gaseous AlH(NMe3), name: hydrido(trimethylamine)aluminium; binary-encounter-Bethe (BEB) theory on G0W0 levels//ωB97X-D3(BJ) (remark: not checked against measurements); ionization rate constant K$_{iz}$ for Maxwellian electrons at T$_e$ = 2 eV 2.2e-15 m³/s; ionization rate constant K$_{iz}$ for Maxwellian electrons at T$_e$ = 3 eV 9.7e-15 m³/s; ionization rate constant K$_{iz}$ for Maxwellian electrons at T$_e$ = 5 eV 3.9e-14 m³/s; ionization rate constant K$_{iz}$ for Maxwellian electrons at T$_e$ = 10 eV 1.5e-13 m³/s
amorphous gallium-zinc oxide (1:1 Ga:Zn), Zn atom (bonded to 4 O; 2.65 Å from the defect) at interstitial H (charge -1; as H on metal; nearest metals Zn at 1.7 Å, Ga at 1.8 Å, Zn at 2.6 Å, Ga at 2.7 Å and Zn at 2.7 Å); r2SCAN meta-GGA (remark: such values missed their lab check; a learned potential made the glass; usually not the lowest form at this charge); ⁶⁷Zn C_Q 14.5 MHz; electric-field-gradient (EFG) asymmetry η 0.58
rhombohedral LaAlO3 (space group R-3c), Mg on Al's site next to a vacancy of O, in its lowest form at each charge; HSE06 hybrid DFT (remark: rough, as the host's stress is far from linear; the supercell may bias an open shell's anisotropy; not checked against measurements); change in defect formation energy at -1.5% volumetric strain under hydrostatic deformation, charge state 0 85 meV; change in defect formation energy at +1.5% volumetric strain under hydrostatic deformation, charge state 0 -92 meV; formation enthalpy change of the defect in charge state 0 with +2% equibiaxial strain in the (001) plane -241 meV; ΔE$_{form}$ (-1% strain, uniaxial stress ∥ [100], q = 0, most stable orientation) -1 meV; ΔE$_{form}$ (+1% strain, uniaxial stress ∥ [100], q = 0, most stable orientation) -52 meV
perovskite CaTiO3 with 1 Bi for Ca and 1 Sc for Ti in 8 formula units, one quasi-random cell, stress-free, space group P1, pseudocubic axes a ≤ b ≤ c, single domain at 0 K and fixed strain; r2SCAN+rVV10 with PBEsol's Born charges and ε∞ (remark: this method missed its lab check; the perovskite cell's tilts and polarity may come from its cation order; functionals disagree on how polar it is; the cell is polar, so this may be a frozen ferroelectric's response; r2SCAN+rVV10 overestimates undoped CaTiO3's permittivity); mean static relative permittivity 116; a-axis static dielectric constant 115; static permittivity in the b direction 134; c-axis static dielectric constant 100
amorphous HfO$_2$ with 6.7 OH groups/nm², N atom (in C4H12HfN2; bonded to 2 C and Hf) of the adsorbed product of the step O-H* + O-Hf(NMe2)3* → (O)2Hf(NMe2)2* + HNMe2 (earlier: Hf(NMe2)4 binds at O-H and loses NMe2 as HNMe2), coverage 0.84 per nm²; r2SCAN+rVV10 (remark: one small patch, and a learned potential made the glass; the product may have lower forms); minimum N–C bond length 1.45 Å; longest N–C bond length 1.46 Å; nitrogen–hafnium bond length 2.04 Å; height above the topmost non-hydrogen atom of the adsorbate-free surface 0.9 Å
O3 adsorbed on α-cristobalite SiO2(101) with 4.9 NH2 per nm², coverage 0.61 per nm², intact; r2SCAN+rVV10 (remark: the surface is metastable, as it has a lower form; at best metastable, as a reacted form is lower in r2SCAN+rVV10); closest nonbonded contact between adsorbate O and surface N 2.53 Å; maximum change in O–O bond length upon adsorption 0.025 Å
B1-phase AlN with Be occupying 8.33% and Zr occupying 8.33% of cation sites, stress-free, one quasi-random Al40Be4Zr4N48 cell; r2SCAN meta-GGA (remark: not checked against measurements); unit-cell dimension a 4.103 Å
bare Rh(111), C atom (bonded to 3 H and O; one of 4 alike) of intact adsorbed Ti(OMe)4, coverage 1.01 per nm²; RPBE ΔSCF on r2SCAN+rVV10 geometries (remark: its lab check passed, but had no case like this); binding energy of the C 1s photoemission line (zero at the Fermi level, calibrated using one measured line) 285.44 eV